DFT results

According to HSE06 + spin-orbit coupling, hole transport in iridium bromide IrBr$_3$ (C2/m, #12) has a thermopower at 300 K for a doping level of 1e+18 cm⁻³ of 689 μV K⁻¹, a thermopower at 300 K for a doping level of 1e+19 cm⁻³ of 492 μV K⁻¹, a thermopower at 300 K for a doping level of 1e+20 cm⁻³ of 302 μV K⁻¹ and a thermopower at 300 K for a doping level of 1e+21 cm⁻³ of 138 μV K⁻¹.

According to r²SCAN + spin-orbit coupling, conduction-band electrons in rubidium copper carbide RbCuC$_2$ (P4$_2$/mmc, #131) has a thermopower at 300 K for a doping level of 1e+18 cm⁻³ of -392 μV K⁻¹, a thermopower at 300 K for a doping level of 1e+19 cm⁻³ of -205 μV K⁻¹, a thermopower at 300 K for a doping level of 1e+20 cm⁻³ of -110 μV K⁻¹ and a thermopower at 300 K for a doping level of 1e+21 cm⁻³ of -43 μV K⁻¹.

At the r²SCAN + spin-orbit coupling level, hole transport in scandium fluoride ScF$_3$ (P6/mmm, #191) shows a thermopower at 300 K for a doping level of 1e+18 cm⁻³ of 774 μV K⁻¹, a thermopower at 300 K for a doping level of 1e+19 cm⁻³ of 576 μV K⁻¹, a thermopower at 300 K for a doping level of 1e+20 cm⁻³ of 378 μV K⁻¹ and a thermopower at 300 K for a doping level of 1e+21 cm⁻³ of 185 μV K⁻¹.

At the r²SCAN + spin-orbit coupling level, hole transport in bismuth indium selenide BiInSe$_3$ (Cmc2$_1$, #36) (remark: The undoped crystal's own electrons and holes change the coefficient by 10 μV/K or more up to 10¹⁸ per cm³ at 900 K, and the second set's often at heavier doping and lower temperature too. Those values hang on the gap, and on giving electrons and holes the same relaxation time. r2SCAN usually makes a gap too narrow. HSE06 gives these bands a gap of 1.15 eV) shows a thermopower at 300 K for a doping level of 1e+18 cm⁻³ of 499 μV K⁻¹, a thermopower at 300 K for a doping level of 1e+19 cm⁻³ of 312 μV K⁻¹, a thermopower at 300 K for a doping level of 1e+20 cm⁻³ of 173 μV K⁻¹ and a thermopower at 300 K for a doping level of 1e+21 cm⁻³ of 60 μV K⁻¹.

According to HSE06 + spin-orbit coupling, holes in BeAlB (F-43m) has a thermopower at 300 K for a doping level of 1e+18 cm⁻³ of 462 μV K⁻¹, a thermopower at 300 K for a doping level of 1e+19 cm⁻³ of 322 μV K⁻¹, a thermopower at 300 K for a doping level of 1e+20 cm⁻³ of 140 μV K⁻¹ and a thermopower at 300 K for a doping level of 1e+21 cm⁻³ of 32 μV K⁻¹.

According to r²SCAN + spin-orbit coupling, electrons in BaLaGaS4 (P21/m) has a thermopower at 300 K for a doping level of 1e+18 cm⁻³ of -447 μV K⁻¹, a thermopower at 300 K for a doping level of 1e+19 cm⁻³ of -254 μV K⁻¹, a thermopower at 300 K for a doping level of 1e+20 cm⁻³ of -92 μV K⁻¹ and a thermopower at 300 K for a doping level of 1e+21 cm⁻³ of -21 μV K⁻¹.

According to r²SCAN + spin-orbit coupling, conduction-band electrons in scandium telluride Sc$_2$Te$_3$ (R$\bar{3}$, #148) (remark: The undoped crystal's own electrons and holes change the coefficient by 10 μV/K or more up to 10¹⁹ per cm³ at 300 K, up to 10²⁰ at 600 K and up to 10²⁰ at 900 K, and the second set's often at heavier doping and lower temperature too. Those values, of which some even have their sign reversed, hang on the gap, and on giving electrons and holes the same relaxation time. r2SCAN usually makes a gap too narrow. HSE06 gives these bands a gap of 0.56 eV) has a thermopower at 300 K for a doping level of 1e+18 cm⁻³ of -139 μV K⁻¹, a thermopower at 300 K for a doping level of 1e+19 cm⁻³ of -458 μV K⁻¹, a thermopower at 300 K for a doping level of 1e+20 cm⁻³ of -273 μV K⁻¹ and a thermopower at 300 K for a doping level of 1e+21 cm⁻³ of -77 μV K⁻¹.

At the r²SCAN + spin-orbit coupling level, conduction-band electrons in Ag$_3$SbS$_4$ (Pmn2$_1$, #31) (remark: The undoped crystal's own electrons and holes change the coefficient by 10 μV/K or more up to 10¹⁸ per cm³ at 900 K, and the second set's often at heavier doping and lower temperature too. Those values hang on the gap, and on giving electrons and holes the same relaxation time. r2SCAN usually makes a gap too narrow. HSE06 gives these bands a gap of 1.20 eV) shows a thermopower at 300 K for a doping level of 1e+18 cm⁻³ of -236 μV K⁻¹, a thermopower at 300 K for a doping level of 1e+19 cm⁻³ of -88 μV K⁻¹ and a thermopower at 300 K for a doping level of 1e+20 cm⁻³ of -28 μV K⁻¹.

At the HSE06 + spin-orbit coupling level, conduction-band electrons in Ti$_3$GaC$_2$ MAX phase shows a thermopower at 300 K for a doping level of 1e+18 cm⁻³ of 8 μV K⁻¹, a thermopower at 300 K for a doping level of 1e+19 cm⁻³ of 8 μV K⁻¹, a thermopower at 300 K for a doping level of 1e+20 cm⁻³ of 8 μV K⁻¹ and a thermopower at 300 K for a doping level of 1e+21 cm⁻³ of 8 μV K⁻¹.

At the HSE06 + spin-orbit coupling level, conduction-band electrons in CaAgP$_3$O$_9$ (P$\bar{1}$, #2) shows a thermopower at 300 K for a doping level of 1e+18 cm⁻³ of -428 μV K⁻¹, a thermopower at 300 K for a doping level of 1e+19 cm⁻³ of -235 μV K⁻¹ and a thermopower at 300 K for a doping level of 1e+20 cm⁻³ of -81 μV K⁻¹.

At the r²SCAN + spin-orbit coupling level, holes in W2MoSe4S2 (P3m1) (remark: The undoped crystal's own electrons and holes change the coefficient by 10 μV/K or more up to 10¹⁸ per cm³ at 600 K and up to 10¹⁹ at 900 K, and the second set's often at heavier doping and lower temperature too. Those values, of which some even have their sign reversed, hang on the gap, and on giving electrons and holes the same relaxation time. r2SCAN usually makes a gap too narrow. HSE06 gives these bands a gap of 0.84 eV) shows a thermopower at 300 K for a doping level of 1e+18 cm⁻³ of 445 μV K⁻¹, a thermopower at 300 K for a doping level of 1e+19 cm⁻³ of 249 μV K⁻¹, a thermopower at 300 K for a doping level of 1e+20 cm⁻³ of 96 μV K⁻¹ and a thermopower at 300 K for a doping level of 1e+21 cm⁻³ of 36 μV K⁻¹.

According to HSE06 + spin-orbit coupling, conduction-band electrons in Bi$_6$GeSe$_{10}$ (R$\bar{3}$m, #166) has a thermopower at 300 K for a doping level of 1e+18 cm⁻³ of -240 μV K⁻¹, a thermopower at 300 K for a doping level of 1e+19 cm⁻³ of -89 μV K⁻¹ and a thermopower at 300 K for a doping level of 1e+20 cm⁻³ of -38 μV K⁻¹.

According to r²SCAN + spin-orbit coupling, hole transport in lead zirconium titanium oxide Pb$_3$ZrTi$_2$O$_9$ (Pmm2, #25) has a thermopower at 300 K for a doping level of 1e+18 cm⁻³ of 493 μV K⁻¹, a thermopower at 300 K for a doping level of 1e+19 cm⁻³ of 298 μV K⁻¹, a thermopower at 300 K for a doping level of 1e+20 cm⁻³ of 125 μV K⁻¹ and a thermopower at 300 K for a doping level of 1e+21 cm⁻³ of 31 μV K⁻¹.

According to r²SCAN + spin-orbit coupling, hole transport in RbSb$_2$(PO$_4$)(SO$_4$)$_2$ (P$\bar{1}$, #2) has a thermopower at 300 K for a doping level of 1e+18 cm⁻³ of 699 μV K⁻¹, a thermopower at 300 K for a doping level of 1e+19 cm⁻³ of 501 μV K⁻¹, a thermopower at 300 K for a doping level of 1e+20 cm⁻³ of 303 μV K⁻¹ and a thermopower at 300 K for a doping level of 1e+21 cm⁻³ of 103 μV K⁻¹.

According to HSE06, hole transport in Dy-Ni-Bi compound DyNiBi (F$\bar{4}$3m, #216) has a thermopower at 300 K for a doping level of 1e+18 cm⁻³ of 424 μV K⁻¹, a thermopower at 300 K for a doping level of 1e+19 cm⁻³ of 235 μV K⁻¹, a thermopower at 300 K for a doping level of 1e+20 cm⁻³ of 81 μV K⁻¹ and a thermopower at 300 K for a doping level of 1e+21 cm⁻³ of 21 μV K⁻¹.

According to r²SCAN + spin-orbit coupling, conduction-band electrons in Ca$_6$Ge$_2$O (Fm$\bar{3}$m, #225) (remark: The undoped crystal's own electrons and holes change the coefficient by 10 μV/K or more up to 10¹⁸ per cm³ at 600 K and up to 10¹⁹ at 900 K, and the second set's often at heavier doping and lower temperature too. Those values hang on the gap, and on giving electrons and holes the same relaxation time. r2SCAN usually makes a gap too narrow. HSE06 gives these bands a gap of 0.79 eV) has a thermopower at 300 K for a doping level of 1e+18 cm⁻³ of -369 μV K⁻¹, a thermopower at 300 K for a doping level of 1e+19 cm⁻³ of -184 μV K⁻¹, a thermopower at 300 K for a doping level of 1e+20 cm⁻³ of -57 μV K⁻¹ and a thermopower at 300 K for a doping level of 1e+21 cm⁻³ of -27 μV K⁻¹.

According to HSE06 + spin-orbit coupling, conduction-band electrons in ZnGeAsP (Cc, #9) has a thermopower at 300 K for a doping level of 1e+18 cm⁻³ of -433 μV K⁻¹, a thermopower at 300 K for a doping level of 1e+19 cm⁻³ of -254 μV K⁻¹, a thermopower at 300 K for a doping level of 1e+20 cm⁻³ of -129 μV K⁻¹ and a thermopower at 300 K for a doping level of 1e+21 cm⁻³ of -50 μV K⁻¹.

According to r²SCAN + spin-orbit coupling, holes in GaAlAsP (R3m) has a thermopower at 300 K for a doping level of 1e+18 cm⁻³ of 464 μV K⁻¹, a thermopower at 300 K for a doping level of 1e+19 cm⁻³ of 279 μV K⁻¹, a thermopower at 300 K for a doping level of 1e+20 cm⁻³ of 135 μV K⁻¹ and a thermopower at 300 K for a doping level of 1e+21 cm⁻³ of 51 μV K⁻¹.

According to HSE06 + spin-orbit coupling, conduction-band electrons in Cs$_3$(NH$_3$)$_4$F$_3$ (I$\bar{4}$3d, #220) has a thermopower at 300 K for a doping level of 1e+18 cm⁻³ of -388 μV K⁻¹, a thermopower at 300 K for a doping level of 1e+19 cm⁻³ of -198 μV K⁻¹ and a thermopower at 300 K for a doping level of 1e+20 cm⁻³ of -61 μV K⁻¹.

At the r²SCAN + spin-orbit coupling level, conduction-band electrons in Cu$_2$Al$_2$SeS$_3$ (C2, #5) shows a thermopower at 300 K for a doping level of 1e+18 cm⁻³ of -324 μV K⁻¹, a thermopower at 300 K for a doping level of 1e+19 cm⁻³ of -148 μV K⁻¹ and a thermopower at 300 K for a doping level of 1e+20 cm⁻³ of -72 μV K⁻¹.

According to HSE06 + spin-orbit coupling, hole transport in zinc-blende BeS (F$\bar{4}$3m, #216) has a thermopower at 300 K for a doping level of 1e+18 cm⁻³ of 557 μV K⁻¹, a thermopower at 300 K for a doping level of 1e+19 cm⁻³ of 361 μV K⁻¹, a thermopower at 300 K for a doping level of 1e+20 cm⁻³ of 185 μV K⁻¹ and a thermopower at 300 K for a doping level of 1e+21 cm⁻³ of 65 μV K⁻¹.

At the r²SCAN + spin-orbit coupling level, electrons in Ba2SrWO6 (C2/m) shows a thermopower at 300 K for a doping level of 1e+18 cm⁻³ of -532 μV K⁻¹, a thermopower at 300 K for a doping level of 1e+19 cm⁻³ of -338 μV K⁻¹, a thermopower at 300 K for a doping level of 1e+20 cm⁻³ of -176 μV K⁻¹ and a thermopower at 300 K for a doping level of 1e+21 cm⁻³ of -66 μV K⁻¹.

At the r²SCAN + spin-orbit coupling level, conduction-band electrons in WC-type NbN (P$\bar{6}$m2, #187) (remark: The undoped crystal's own electrons and holes change the coefficient by 10 μV/K or more up to 10²¹ per cm³ at 300 K, up to 10²¹ at 600 K and up to 10²¹ at 900 K, and the second set's often at heavier doping and lower temperature too. Those values, of which some even have their sign reversed, hang on the overlap, and on giving electrons and holes the same relaxation time. r2SCAN can close a real gap. HSE06 gives these bands no gap) shows a thermopower at 300 K for a doping level of 1e+18 cm⁻³ of 29 μV K⁻¹, a thermopower at 300 K for a doping level of 1e+19 cm⁻³ of 29 μV K⁻¹, a thermopower at 300 K for a doping level of 1e+20 cm⁻³ of 26 μV K⁻¹ and a thermopower at 300 K for a doping level of 1e+21 cm⁻³ of -21 μV K⁻¹.

At the r²SCAN + spin-orbit coupling level, hole transport in calcium tin oxide Ca$_3$Sn$_2$O$_7$ (Cmc2$_1$, #36) (remark: The holes are so heavy that they may hop rather than move in bands, which the calculation assumes) shows a thermopower at 300 K for a doping level of 1e+18 cm⁻³ of 789 μV K⁻¹, a thermopower at 300 K for a doping level of 1e+19 cm⁻³ of 590 μV K⁻¹, a thermopower at 300 K for a doping level of 1e+20 cm⁻³ of 392 μV K⁻¹ and a thermopower at 300 K for a doping level of 1e+21 cm⁻³ of 197 μV K⁻¹.